Simulation summary

rutile-type IrO₂ (100) on top of orthorhombic InS (010) / r2SCAN+rVV10 (remark: this method failed a lab check: work of separation) / interface separation energy: 2.40 J m-2
FeB-type ZrGe (110) on top of cubic MgSe (100) / r2SCAN+rVV10 (remark: this method failed a lab check: work of separation) / interface separation energy: 0.743 J m-2